At the PBE level, Si2As4O9F2 (C2) shows a net magnetization of 0.00 Bohr magnetons per atom.
According to r2SCAN, Sr3Zr2O7 (I4/mmm) has a net magnetization of 0.00 Bohr magnetons per atom.
At the PBE level, hexagonal LiEuAs (P6_3/mmc) shows a net magnetization of 2.33 Bohr magnetons per atom.
According to r²SCAN+rVV10, monoclinic NaAlS2 (C2/c) has a net magnetization of 0.00 Bohr magnetons per atom.
At the r²SCAN+rVV10 level, RuPSe (P21/c) shows a net magnetization of 0.00 Bohr magnetons per atom.
According to HSE06, antifluorite K2Te has a net magnetization of 0.00 Bohr magnetons per atom.
According to LDA, monoclinic TlP6Br (Pc) has a net magnetization of 0.00 Bohr magnetons per atom.
At the PBE level, KPd4B4 (I4/m) shows a net magnetization of 0.00 Bohr magnetons per atom.
According to r²SCAN+rVV10, tetragonal Cd3Sb2 (P4_2/nmc) has a net magnetization of 0.00 Bohr magnetons per atom.
At the r2SCAN level, Y3CoRuSi3 (Cmc21) shows a net magnetization of 0.00 Bohr magnetons per atom.
According to r²SCAN+U, trigonal KMnVO4 (P-3) has a net magnetization of 0.00 Bohr magnetons per atom.
According to PBE, orthorhombic Zr2TiAl4Si3 (Amm2) has a net magnetization of 0.00 Bohr magnetons per atom.